Calculated properties

Q: What does DFT-HSE06 give for an oxygen vacancy neighboring a substitutional calcium impurity at the yttrium site (VO–CaY) in C-type Y₂O₃ (charge 0, spin 1/2, on the Y site with 6 O at a mean 2.28 Å, about C1 symmetry, nucleus: Y with 5 O at 2.20 to 2.31 Å, 4.24 Å from the atom with the most spin) (remark: the isotropic part lacks core polarization)?
A: The ⁸⁹Y isotropic hyperfine coupling constant is -70.2 MHz and the ⁸⁹Y dipolar hyperfine coupling constant T (A∥ = A_iso + 2T) is -4.72 MHz.